{"compound": "Ba2MgRuO6", "space_group": "Fm-3m", "method": "r²SCAN", "mean atomic volume [A^3/atom]": 13.1}
{"compound": "LaMgNi", "space_group": "P-62m", "method": "r²SCAN", "mean atomic volume [A^3/atom]": 22.2}
{"compound": "Sr3Zn4Al2", "space_group": "C2/m", "method": "r²SCAN", "mean atomic volume [A^3/atom]": 25.0}
{"compound": "BaAg2ZrF8", "space_group": "P2/m", "method": "r²SCAN", "mean atomic volume [A^3/atom]": 16.2}
{"compound": "FeRuSb6", "space_group": "C2/m", "method": "r2SCAN+rVV10", "mean atomic volume [A^3/atom]": 24.9}
{"compound": "MgAuF6", "space_group": "C2/c", "method": "r²SCAN", "mean atomic volume [A^3/atom]": 12.5}
{"compound": "Sc2NiSe", "space_group": "Cmcm", "method": "r²SCAN", "mean atomic volume [A^3/atom]": 18.6}
{"compound": "SrNi2Sn2", "space_group": "P4/nmm", "method": "r²SCAN", "mean atomic volume [A^3/atom]": 20.7}